{"compound": "CuPt-ordered Ga0.5Al0.5As", "system": "(0001) in-plane biaxial strain of +0.75%", "method": "DFT (PBEsol)", "strain energy [meV per atom]": 1.115, "half-trace of the in-plane stress tensor (compression negative) [GPa]": 1.164}
{"compound": "fcc Cu", "system": "under +1.8% shear between [001] and [110]", "method": "WC", "DOS within ~0.2 eV of E_F [states/eV per atom]": 0.300, "mean Fermi velocity ⟨v_F⟩ [10⁵ m/s]": 10.85, "direction-averaged ω_p [eV]": 9.081, "bulk resistivity × MFP, directional mean [10⁻¹⁶ Ω m²]": 6.523, "measured": "unstrained Cu (Fm-3m): plasma energy 9.3 eV (bulk, Drude parameter)"}
{"compound": "Au2Cs3Br", "space_group": "Immm, No. 71", "method": "DD-r2SCANH", "calculated band gap E_g [eV]": 4.2}
{"compound": "BeZn4Se3Te2", "space_group": "Imm2", "system": "-1.5% uniaxial strain along [010]", "method": "DFT (PBEsol)", "volume per atom [Å^3/atom]": 23}